Computed values

Q: What does r²SCAN+rVV10 give for the barium manganese oxide Ba₃Mn₂O₈ (space group No. 166)?
A: The net moment is 0.00 μB/atom.

Task: estimate the r²SCAN result for β-MgMoO₄ (space group No. 12).
Answer: density 3.81 g/cm³, energy above competing phases -46 meV/atom and cohesive energy 5.61 eV/atom